AlN, nearest-neighbor C_N–Hf_Al pair, ground-state configuration in each charge state; DFT-HSE06 (remark: not checked against measurements); hydrostatic strain-induced shift in formation energy for charge state q = 0 at ΔV/V = -1.5%: 223 meV; hydrostatic strain-induced shift in formation energy for charge state q = 0 at ΔV/V = +1.5%: -217 meV; formation enthalpy change of the defect in charge state 0 with -2% equibiaxial strain in the (001) plane: 640 meV; formation enthalpy change of the defect in charge state 0 with +2% equibiaxial strain in the (001) plane: -612 meV; formation enthalpy change of the defect in charge state 0 with uniaxial loading along [100] to -1% strain, preferred orientation: 110 meV; formation enthalpy change of the defect in charge state 0 with uniaxial loading along [100] to +1% strain, preferred orientation: -112 meV
Ge, Ni_Ge center, ground-state configuration in each charge state; DFT-HSE06 (remark: the spin is unsure); ΔE_f (q = -1, E_F = E_VBM) at a hydrostatic volume change ΔV/V_0 = -1.5%: -48 meV; ΔE_f (q = -1, E_F = E_VBM) at a hydrostatic volume change ΔV/V_0 = +1.5%: 41 meV; ΔE_f at -2% biaxial strain in the (001) plane, lowest-energy defect orientation, q = -1, E_F = E_VBM: -342 meV; ΔE_f at +2% biaxial strain in the (001) plane, lowest-energy defect orientation, q = -1, E_F = E_VBM: -311 meV; change in defect formation energy at -1% strain under uniaxial stress along [110] for charge state -1, most favorable orientation, Fermi level at the VBM: -137 meV; change in defect formation energy at +1% strain under uniaxial stress along [110] for charge state -1, most favorable orientation, Fermi level at the VBM: -106 meV
cubic diamond (C), Fe_C center, ground-state configuration in each charge state; DFT-HSE06; ΔE_f (q = +1, E_F = E_VBM) at a hydrostatic volume change ΔV/V_0 = -1.5%: 355 meV; ΔE_f (q = +1, E_F = E_VBM) at a hydrostatic volume change ΔV/V_0 = +1.5%: -346 meV; ΔE_f at -2% biaxial strain in the (001) plane, lowest-energy defect orientation, q = +1, E_F = E_VBM: 881 meV; ΔE_f at +2% biaxial strain in the (001) plane, lowest-energy defect orientation, q = +1, E_F = E_VBM: -605 meV; change in defect formation energy at -1% strain under uniaxial stress along [110] for charge state +1, most favorable orientation, Fermi level at the VBM: 231 meV; change in defect formation energy at +1% strain under uniaxial stress along [110] for charge state +1, most favorable orientation, Fermi level at the VBM: -151 meV
theta-Al2O3, nearest-neighbor N_O–Si_Al pair, ground-state configuration in each charge state; DFT-HSE06 (remark: the supercell may bias an open shell's anisotropy; not checked against measurements); ΔE_f (q = +1, E_F = E_VBM) at a hydrostatic volume change ΔV/V_0 = -1.5%: 8 meV; ΔE_f (q = +1, E_F = E_VBM) at a hydrostatic volume change ΔV/V_0 = +1.5%: -9 meV; change in defect formation energy at -2% biaxial strain in the (001) plane for charge state +1, with the Fermi level at the VBM: 111 meV; change in defect formation energy at +2% biaxial strain in the (001) plane for charge state +1, with the Fermi level at the VBM: -128 meV; ΔE_f (q = +1, E_F = E_VBM) at -1% strain under uniaxial stress along [100]: 29 meV; ΔE_f (q = +1, E_F = E_VBM) at +1% strain under uniaxial stress along [100]: -31 meV